Simulation summary

LiSnAsTe [Pca21], start: r²SCAN; G₀W₀@r2SCAN; lowest direct Eg^QP (G0W0 from r2SCAN): 1.84 eV; energy of the minimum direct gap above Eg in r²SCAN-based G₀W₀: 0.00 eV